compound; space group; experiment; functional; result
Cs₃Ag₂PbF₉; P-3m1; -; r²SCAN; volume per atom 18.8 Å3/atom
Ba₂Ru₂As₂N; C2/m; -; r²SCAN; absorptive part ε2 of the interband dielectric function averaged from 800 to 2500 nm 21
CaLaFeTaO₆; Pc; -; r2SCAN+U; abs(m_spin) on Fe (SOC) 3.45 μB
AgPdTe₂; Pmma; -; r²SCAN; "unscreened free-electron (Drude) plasma energy 4.54 eV; minimum Drude plasma frequency over polarization directions 3.75 eV; energy of the lowest plasmon mode 15.91 eV; plasmonic quality factor −ε1/ε2 at 633 nm 0.84; total solar absorptance of an opaque surface 33 %; luminous transmittance of a 10 nm thick film 38 %"
MgCrVO₄; Imma; -; r2SCAN+U shifted to the HSE06 gap; "RI at 589 nm (along a) 2.23; refractive index along the b axis at 589 nm 2.04; refractive index at 589 nm for light polarized along c 2.02"
Hf₄C₂S; R-3m; -; r²SCAN; "Hf-5d N(EF) per eV per Hf atom 0.37; C-2p N(EF) per eV per C atom 0.068; S-3p N(EF) per eV per S atom 0.031"
Sr₂Ca₆RhAg; Fm-3m; -; r²SCAN; bulk modulus B0 23 GPa
Gd₂AgHg; Fm-3m; -; r²SCAN; formation energy -0.39 eV per atom
Ba₅ScS₆; C2/m; -; r2SCAN+rVV10; calculated band gap 0.00 eV
Ca₃Cu₄Zn₂; C2/m; -; r²SCAN; "n(Cu 3d) per atom summed over filled states 9.8; centroid of the occupied Cu 3d PDOS (EF = 0) -3.14 eV; n(Zn 3d) per atom summed over filled states 10; centroid of the occupied Zn 3d PDOS (EF = 0) -7.36 eV"
ZrCo4Ga; F-43m; -; r²SCAN; "Zr-4d N(EF) per eV per Zr atom 0.83; Co-3d N(EF) per eV per Co atom 1.51; Ga-4s N(EF) per eV per Ga atom 0.044; Ga-4p N(EF) per eV per Ga atom 0.88"
NaZrO(PO₄); C2/c; -; r²SCAN; energy spacing of the two uppermost valence bands 0.25 eV
Ba₂YO₄; I4/mmm; -; r²SCAN; "logarithmic volume derivative of the magnetic moment 0.17; bulk modulus of elasticity 89.1 GPa"
europium disilicide; I4₁/amd; -; r²SCAN; "stiffness matrix element C11 100 GPa; stiffness matrix element C12 30.3 GPa; stiffness matrix element C13 43.2 GPa; stiffness matrix element C33 194 GPa; stiffness matrix element C44 53.8 GPa; stiffness matrix element C66 53.8 GPa"
Bi3RhO7; C2221; -; r²SCAN; "Bi-6s N(EF) per eV per Bi atom 0.24; Bi-6p N(EF) per eV per Bi atom 0.032; Rh-4d N(EF) per eV per Rh atom 1.25; O-2p N(EF) per eV per O atom 0.41"
Li₆Mg₃Tl; P2₁/m; -; r²SCAN; "unscreened free-electron (Drude) plasma energy 5.27 eV; minimum Drude plasma frequency over polarization directions 4.73 eV; energy of the lowest plasmon mode 10.05 eV; plasmonic quality factor −ε1/ε2 at 633 nm 1.2; total solar absorptance of an opaque surface 21 %; luminous transmittance of a 10 nm thick film 32 %"
CsCeAuTe₃; Cmcm; -; r2SCAN+rVV10; volume per atom 35.4 Å3/atom
RaSrHfZrO6; P21/m; -; r²SCAN; "EFG tensor eigenvalue Vzz for Ra 4.99 ×10²¹ V/m²; electric field gradient asymmetry η at the radium nucleus 0.39; EFG tensor eigenvalue Vzz for Sr -2.49 ×10²¹ V/m²; electric field gradient asymmetry η at the strontium nucleus 0.03; abs(CQ) for Sr 18.4 MHz; highest Sr NQR frequency 3.06 MHz"
K2La2PaS6; C2/m; -; r2SCAN+rVV10; calculated band gap 0.75 eV
Rb₂PuO₅; P4/mmm; -; r²SCAN; formation energy -2.07 eV per atom
Ca2VN3; Cmc21; -; r2SCAN shifted to the HSE06 gap; "RI at 589 nm (along a) 2.61; refractive index along the b axis at 589 nm 2.54; refractive index at 589 nm for light polarized along c 2.48"
avogadrite (potassium borofluoride); -; refractive index 1.3 (avogadrite, at 589 nm); r2SCAN shifted to the HSE06 gap; "RI at 589 nm (along a) 1.36; refractive index along the b axis at 589 nm 1.35; refractive index at 589 nm for light polarized along c 1.35"
Mo₂Ga₂Al₇; C2/m; -; r²SCAN; formation energy -0.17 eV per atom
CsAcO₂; P6₃/mmc; -; r²SCAN; "EFG tensor eigenvalue Vzz for Cs -16.6 ×10²¹ V/m²; electric field gradient asymmetry η at the cesium nucleus 0.00; abs(CQ) for Cs 1.38 MHz; highest Cs NQR frequency 0.296 MHz; EFG tensor eigenvalue Vzz for Ac 46.6 ×10²¹ V/m²; electric field gradient asymmetry η at the actinium nucleus 0.00"